Relaxed structures from a DFT study of Al on Hf's site next to Zr on Hf's site in HfO2 (P21/c)

They can include metastable forms, forms that only their symmetry keeps from distorting, and reference structures, such as a clean host or a free molecule. Many lattices were held, and may come from another functional. Learned potentials proposed many of the starting structures, and made any amorphous part.

A supercell with the defect (1 Al, 46 Hf, 96 O and 1 Zr atoms, charge -1), relaxed in r2SCAN:
144
Lattice="-4.2489 10.3633 -5.2169 4.2489 10.3633 5.2169 11.0918 -5.1816 -5.2374" pbc="T T T"
Al 7.869 5.303 -8.742
O 6.269 6.427 -8.055
O 6.717 3.86 -7.729
O 6.652 9.001 -7.733
O 8.491 0.893 -7.054
O 8.493 6.014 -7.06
O 3.396 6.076 -7.051
O 8.483 11.236 -7.036
Hf 5.13 4.976 -6.792
Hf 5.09 10.134 -6.758
Hf 7.329 7.519 -6.374
Hf 7.309 2.379 -6.325
Hf 2.189 7.548 -6.307
O 9.031 8.631 -6.056
O 8.966 -1.659 -6.023
O 3.92 3.48 -6.038
O 9.028 3.455 -6.016
O -1.198 8.646 -6.022
O 3.896 8.652 -6.019
O 10.679 -3.756 -5.542
O 10.843 1.265 -5.35
O 10.849 6.443 -5.352
O 5.744 6.452 -5.385
O 10.856 11.662 -5.354
O 5.74 1.258 -5.349
O 0.62 6.433 -5.336
O 0.621 11.597 -5.339
O 5.745 11.631 -5.35
O 6.228 3.932 -5.118
O 1.111 9.097 -5.103
O 6.227 9.113 -5.126
O 8.054 1.711 -4.423
O 2.947 6.881 -4.423
O 8.052 6.89 -4.449
O -2.307 11.951 -4.395
O 2.94 12.074 -4.425
O 8.076 12.098 -4.428
Hf 9.809 -2.43 -4.162
Hf 4.66 2.808 -4.15
Hf 4.666 7.991 -4.15
Hf 9.762 7.988 -4.153
Hf 9.768 2.803 -4.139
Hf -0.483 8.013 -4.118
Zr -0.578 13.097 -4.121
Hf 4.652 13.174 -4.144
Hf 9.829 13.239 -4.146
Hf 6.889 0.202 -3.704
Hf 11.967 0.218 -3.718
Hf 1.75 5.394 -3.697
Hf 6.873 5.401 -3.715
Hf 11.984 5.4 -3.712
Hf 1.759 10.574 -3.705
Hf 6.885 10.597 -3.729
Hf 11.982 10.592 -3.712
Hf 6.874 15.768 -3.706
O 8.592 -0.892 -3.416
O 3.458 4.281 -3.402
O 8.583 4.303 -3.42
O -1.673 9.476 -3.388
O 3.474 9.481 -3.419
O 8.588 9.49 -3.435
O 3.458 14.667 -3.416
O 8.579 14.661 -3.418
O 5.306 1.33 -2.735
O 10.419 1.326 -2.735
O 0.189 6.518 -2.724
O 5.299 6.504 -2.744
O 10.397 6.518 -2.745
O 0.194 11.669 -2.716
O 5.309 11.699 -2.747
O 10.416 11.712 -2.74
O 5.3 16.874 -2.73
O 5.788 -1.343 -2.502
O 0.656 3.832 -2.5
O 5.784 3.845 -2.503
O 10.903 3.845 -2.506
O 0.677 9.025 -2.497
O 5.792 9.026 -2.511
O 10.897 9.037 -2.514
O 0.66 14.206 -2.488
O 5.78 14.218 -2.506
O 2.513 0.872 -1.837
O 7.62 0.872 -1.81
O 2.498 6.042 -1.803
O 7.619 6.059 -1.827
O 12.698 6.052 -1.833
O 2.512 11.242 -1.816
O 7.62 11.239 -1.827
O 2.489 16.435 -1.815
Hf 4.221 -0.22 -1.534
Hf 4.203 4.932 -1.513
Hf -0.898 4.956 -1.516
Hf 9.337 4.966 -1.536
Hf -0.891 10.132 -1.518
Hf 4.226 10.144 -1.537
Hf 9.333 10.151 -1.538
Hf -0.888 15.338 -1.517
Hf 4.207 15.337 -1.53
Hf 1.281 2.316 -1.078
Hf 6.427 2.371 -1.09
Hf 11.578 2.381 -1.087
Hf 6.429 7.546 -1.101
Hf 1.323 7.551 -1.089
Hf 11.552 7.565 -1.1
Hf 1.321 12.736 -1.094
Hf 6.451 12.747 -1.109
Hf 1.327 17.951 -1.082
O 2.996 3.442 -0.782
O 8.144 3.473 -0.81
O 13.3 3.477 -0.816
O 3.04 8.645 -0.809
O 8.144 8.648 -0.819
O 3.034 13.835 -0.809
O 4.86 6.425 -0.126
O 9.973 6.439 -0.127
O 4.881 11.623 -0.147
O 0.242 3.948 0.113
O 5.327 3.902 0.109
O 10.471 3.931 0.101
O 0.251 9.102 0.121
O 5.352 9.099 0.105
O 10.452 9.107 0.103
O 0.236 14.307 0.115
O 5.358 14.287 0.104
O 0.266 19.644 0.189
O 2.069 6.893 0.803
O 7.176 6.882 0.786
O 12.288 6.901 0.785
O 2.071 12.083 0.796
O 7.201 12.072 0.771
O 2.071 17.265 0.797
Hf 3.779 7.997 1.092
Hf 8.894 7.98 1.072
Hf 3.791 13.172 1.078
Hf 5.978 5.38 1.51
Hf 6.015 10.58 1.496
O 2.582 4.3 1.82
O 2.607 9.494 1.804
O 7.721 9.475 1.795
O 2.6 14.669 1.802
O 4.457 11.675 2.434
O 4.424 6.512 2.487
O 4.924 9.03 2.728
Hf 3.369 10.189 3.72
